amorphous Zr2Al2O7, As on Al's site by HSE06 (remark: this method missed its lab check; a learned potential made the glass; only 3 of 6 sites gave a value) => SD of vertical charge transition level from E_VBM across defect sites (q: +2 → +1) 0.15 eV
glassy O-Ga (40 at.% Ga, balance O), sulfur at the oxygen position (S_O) by HSE06 (remark: this method missed its lab check; a learned potential made the glass; only 2 of 6 sites gave a value) => SD of vertical charge transition level from E_VBM across defect sites (q: +1 → +2) 0.40 eV
amorphous Si3N4, Zn on Si's site by HSE06 (remark: this method missed its lab check in oxides; a learned potential made the glass) => SD of vertical charge transition level from E_VBM across defect sites (q: -1 → -2) 0.38 eV
amorphous HfSiO4, Sr on Hf's site by HSE06 (remark: this method missed its lab check; a learned potential made the glass) => SD of vertical charge transition level from E_VBM across defect sites (q: -1 → -2) 0.27 eV
glassy O-Al (40 at.% Al, balance O), zirconium at the aluminum position (Zr_Al) by HSE06 (remark: this method missed its lab check; a learned potential made the glass; often inside a band) => SD of vertical charge transition level from E_VBM across defect sites (q: +1 → 0) 0.19 eV
amorphous InGaZnO4, Ru on In's site by HSE06 (remark: this method missed its lab check; a learned potential made the glass; only 3 of 6 sites gave a value; often inside a band) => SD of vertical charge transition level from E_VBM across defect sites (q: +1 → 0) 0.03 eV
glassy O-La (40 at.% La, balance O), titanium at the lanthanum position (Ti_La) by HSE06 (remark: this method missed its lab check; a learned potential made the glass) => SD of vertical charge transition level from E_VBM across defect sites (q: 0 → +1) 0.39 eV, SD of vertical charge transition level from E_VBM across defect sites (q: -1 → 0) 0.23 eV
glassy O-Te (33.3 at.% Te, balance O), nitrogen at the oxygen position (N_O) by HSE06 (remark: this method missed its lab check; a learned potential made the glass; only 3 of 6 sites gave a value) => SD of vertical charge transition level from E_VBM across defect sites (q: +1 → 0) 0.22 eV, SD of vertical charge transition level from E_VBM across defect sites (q: 0 → +1) 0.31 eV
amorphous HfAl2O5, C on O's site by HSE06 (remark: this method missed its lab check; a learned potential made the glass; only 2 of 6 sites gave a value) => SD of vertical charge transition level from E_VBM across defect sites (q: 0 → -1) 0.83 eV
amorphous AlN, Ni on Al's site by HSE06 (remark: this method missed its lab check in oxides; a learned potential made the glass; only 3 of 6 sites gave a value) => SD of vertical charge transition level from E_VBM across defect sites (q: -1 → 0) 0.24 eV
amorphous ZrO2, Cu on Zr's site by HSE06 (remark: this method missed its lab check; a learned potential made the glass) => SD of vertical charge transition level from E_VBM across defect sites (q: 0 → -1) 1.01 eV, SD of vertical charge transition level from E_VBM across defect sites (q: -1 → -2) 0.35 eV, SD of vertical charge transition level from E_VBM across defect sites (q: -2 → -1) 0.23 eV, SD of vertical charge transition level from E_VBM across defect sites (q: -2 → -3) 0.21 eV, SD of vertical charge transition level from E_VBM across defect sites (q: -3 → -2) 0.26 eV
amorphous Hf2Si2O5N2, Zr on Hf's site by HSE06 (remark: this method missed its lab check in oxides; a learned potential made the glass) => SD of vertical charge transition level from E_VBM across defect sites (q: -1 → 0) 0.19 eV